Calculated properties

Within r2SCAN+rVV10, the reaction SiH2* → Si* + H2(g) (elimination from an adsorbed fragment; the group's H leaves with one of its own H atoms) bridging neighbouring atoms of two dimers in one row (Si and Si) on otherwise H-terminated Si(001)-(2×1) (2.36 nm² cell) is found to have a zero-point energy correction to the activation energy of -0.11 eV and a zero-point energy correction to the reaction energy to the separated products of -0.15 eV.